Calculations on Li5AgO4 (I-4) with r2SCANh yield an E_form of -1.54 eV per atom.
Calculations on Cs2Cu3S4 (Fmmm) with DFT (r2SCAN) yield an E_form of -0.64 eV per atom.
Calculations on NdNi4B (P6/mmm) with DFT-PBE yield an E_form of -0.42 eV per atom.
Calculations on LaFe3N4 (I-42m) with DFT (r2SCAN) yield an E_form of -0.42 eV per atom.
With r2SCAN+U, we obtain for CoO (cobalt(II) oxide) (R3m) an E_form of -1.06 eV per atom. In the lab, CoO (Fm-3m) shows a formation enthalpy of -237.9 kJ/mol.
With hybrid DFT (HSE06), we obtain for Li3BaAgS3 (Pmm2) an E_form of -1.40 eV per atom.
Calculations on TaNI (Pmmn) with r2SCAN+rVV10 yield an E_form of -0.94 eV per atom.
With DFT (r2SCAN), we obtain for ZnPtF6 (R-3) an E_form of -1.96 eV per atom.
Calculations on KRu2Si2 (I4/mmm) with DFT-PBE yield an E_form of -0.24 eV per atom.
Calculations on La5Mg2Rh3 (I2_13) (no spin) with DFT (r2SCAN) yield an E_form of -0.58 eV per atom.
With r2SCAN+U, we obtain for AgVCl3 (R-3) an E_form of -1.20 eV per atom.
With DFT (r2SCAN), we obtain for Li2SiO3 (lithium metasilicate) (C222_1) an E_form of -2.70 eV per atom. When Li2SiO3 (orthorhombic, Cmc21) is measured, the formation enthalpy is -1649.5 kJ/mol (298.15 K).
With DFT (r2SCAN), we obtain for Na3ScO2(N3)2 (R-3m) an E_form of -1.10 eV per atom.
With DFT-PBE, we obtain for B4O5S (C2) an E_form of -2.03 eV per atom.
Calculations on LiHfSe2 (P3m1) with DFT (r2SCAN) yield an E_form of -1.40 eV per atom.
With DFT (r2SCAN), we obtain for Hf2Co5NiB2 (P4/mbm) an E_form of -0.37 eV per atom.